Calculations on UTh₄O₁₀ (space group R3̄m, No. 166) with HSE yield a calculated band gap of 2.66 eV.